DFT results

Within PBEsol, wurtzite CdSe (P6_3mc) (+1.12% shear deformation between [1-100] and [0001]) (remark: without LO-TO splitting) is found to have a top zone-centre optical mode of 184 cm⁻¹. Sr3YAl8 (P3m1) was studied in PBEsol, where its incompressibility equals 58 GPa. Within MACE-MPA-0 (machine-learned potential), LuZrZn6 (P-6m2) (remark: doubtful: the cell is unstable against strain in DFT) is found to have an incompressibility of 77 GPa. AlCuNiZr (P-6m2) was studied in r2SCAN, where its ρ equals 6.713 g/cc, its ⟨dNN⟩ equals 2.523 angstrom, its lattice parameter a equals 4.144 angstrom, its lattice constant c equals 7.998 angstrom and its minimum distance from Ni to any other atom equals 2.460 angstrom.